compound & symmetry & theory & result \\
\hline
SrSnPbTe3 & Imm2 & PET-OMAD-S (machine-learned potential) & ΔH$_f$ -0.8 eV per atom \\
orthorhombic MnNb$_2$Ta & Immm & DFT-LDA & ΔH$_f$ 0.0 eV per atom \\
orthorhombic AlCuNi & Cmcm & PET-OMat-S (machine-learned potential) & lowest Γ-point phonon frequency excluding acoustic modes (imaginary reported as negative) 59.29 cm^-1 \\
tetragonal Mg$_4$RbAs$_3$ & P4/mmm & r²SCAN & calculated E$_g$ 1.5 eV \\